Ag2Se(001) surface in Pnma, t_film = 13.8 Å; LDA (remark: doubtful: it includes the strain energy of another functional's geometry); E_surf 0.43 J m-2
InTi4C2P(11-20) surface in P-6m2, t_film = 7.8 Å; HSE (remark: doubtful: it includes the strain energy of another functional's geometry); E_surf 2.33 J m-2
HfCu2SSe2(001) surface in C2/m, t_film = 6.6 Å; GGA-PBEsol; E_surf 0.43 J m-2
Sc6GeS5(010) surface in C2/m, t_film = 5.5 Å; r²SCAN; E_surf 1.13 J m-2
Hf2PtGe2 in C2/m, (010) surface, 6.1 Å film; GGA-PBEsol; E_surf 2.00 J m-2
Ni3BaP2(100) surface in C2/m, t_film = 19.8 Å; GGA-PBEsol; E_surf 1.24 J m-2
ZnScMg2(110) surface in P4mm, t_film = 4.4 Å; GGA-PBEsol; E_surf 0.97 J m-2
PdCs2Sb2(010) surface in Cmcm, t_film = 15.1 Å; GGA-PBEsol; E_surf 0.15 J m-2
Ti5Pd3 in P4/mmm, (110) surface, 10.2 Å film; GGA-PBEsol; E_surf 2.10 J m-2
VCrTlI6(11-20) surface in P312, t_film = 14.2 Å; HSE (remark: doubtful: it includes the strain energy of another functional's geometry); E_surf 0.15 J m-2
CsBH4(110) surface in F-43m, t_film = 12.8 Å; PET-MAD-S 1.6 (machine-learned potential); E_surf 0.21 J m-2
FeScSi(100) surface in I4/mmm, t_film = 3.8 Å; HSE (remark: doubtful: it includes the strain energy of another functional's geometry); E_surf 1.60 J m-2
ZrSnBr6(11-20) surface in R-3, t_film = 17.1 Å; PET-OMat-S (machine-learned potential); E_surf 0.08 J m-2
AgAu2(100) surface in Cmcm, t_film = 10.2 Å; r²SCAN+D3(BJ); E_surf 1.43 J m-2
In3RhCa3Ge2(10-10) surface in P-62m, t_film = 12.7 Å; HSE (remark: doubtful: it includes the strain energy of another functional's geometry); E_surf 0.92 J m-2
RhV2C(11-20) surface in P6_3/mmc, t_film = 4.2 Å; r²SCAN; E_surf 2.95 J m-2